First-principles data

Compound, Symmetry, Theory, Result
C21H15NO8, "P1, no. 1", r2SCAN+rVV10, theoretical band gap 2.93 eV
V6BC3, "P21/m, no. 11", r2SCAN, L* value 79; redness (a*) 0.00; colour coordinate b* 3; chroma in the CIE L*a*b* colour space 3